Simulation summary

Compound, Case, Functional, Remark, Initial-state contribution to the In 1s binding energy shift from the average over In atoms in the defect-free film [eV], Initial-state indium 1s core-electron binding energy minus that of the same atom without the defect [eV]
melt-quenched amorphous InGaZnO₄ (quench rate 3 K/ps), "In atom (bonded to 6 O; 3.51 Å from the defect) at an O vacancy holding two H (charge 0; as two H on metals; the missing O was bonded to 2 In and 1 Ga; nearest metals Ga at 1.9 Å, In at 2.0 Å, In at 2.5 Å, Zn at 3.1 Å and Ga at 3.4 Å)", r2SCAN, not checked against measurements; a learned potential made the glass; with the core hole its sign may differ, -0.09, 0.03